At the DFT-r2SCAN level, Cs2Zr(IO3)6 [#148] (for T = 300 K) shows a phonon thermal conductivity of 1.0 W m⁻¹ K⁻¹, an isotopically pure lattice thermal conductivity of 1.0 W m⁻¹ K⁻¹, a κ_lat (grain size 100 nm) of 0.88 W m⁻¹ K⁻¹, a lattice thermal diffusivity of 0.55 mm²/s, a constant-volume heat capacity of 1.84 MJ/(m³ K) and a heat-capacity-weighted relative anharmonic linewidth (% of phonon frequency) of 3.8. At the DFT-r2SCAN level, ZnP3 [#59] (for T = 600 K) (remark: metallic, and in good metals electrons carry most of the heat; the lattice part leaves out scattering by electrons, so may be too high) shows a phonon thermal conductivity of 6.1 W m⁻¹ K⁻¹, an isotopically pure lattice thermal conductivity of 6.2 W m⁻¹ K⁻¹, a κ_lat (grain size 100 nm) of 3.9 W m⁻¹ K⁻¹, a lattice thermal diffusivity of 2.8 mm²/s, a constant-volume heat capacity of 2.15 MJ/(m³ K) and a heat-capacity-weighted relative anharmonic linewidth (% of phonon frequency) of 2.9.